DFT results

According to PBE, the (101) PdNi₂ surface (I4/mmm, tetragonal) (5.2 Å slab) has a surface energy σ of 1.84 J m⁻².
At the r²SCAN level, a nanosheet of W₂MoReSe₄S₄ (remark: doubtful: it includes the strain energy of another functional's geometry) shows a ΔEf of -0.64 eV per atom.
According to PBEsol, a germanium atom occupying a gallium lattice site (Ge_Ga) (next to 1 As, 3 In and 3 Li) in Li₂InGa₂As (P3m1, trigonal) (on 1 of 12 sublattice sites) has a substitution energy E_sub of 0.23 eV.
At the PBE level, InGa₂Al₂As₄P (Cm, monoclinic) shows a mean As–neighbor distance (4 nearest neighbors) of 2.524 Å and a mean P–neighbor distance (4 nearest neighbors) of 2.422 Å.